{"formula": "amorphous SiO₂ surface with an OH density of 4.1 nm⁻²", "case": "etch step (*O)3SiF + HF(g) + H2O(g) → (*O)2SiF2 + *OH + H2O(g) (HF breaking the Si-O back bond, with H2O as the proton's relay), starting geometry around one Si atom: Si-F bond of 1.58 Å, Si-O bonds of 1.60, 1.61 and 1.63 Å, in a cell of 1.45 nm²", "xc": "r2SCAN+rVV10", "remark": "not checked against measurements; one patch of a glass that a learned potential made; one site of one small amorphous model; the reference surface relaxed to a lower form; the surface is metastable, as it has a lower form", "co-adsorption energy of both molecules before reaction (negative if bound) [eV]": -1.28, "energy of reaction between the separated reactants and the separated products [eV]": -1.38, "final-state energy before desorption, relative to the separated reactants [eV]": -2.08, "E_des of the gaseous product [eV]": 0.70}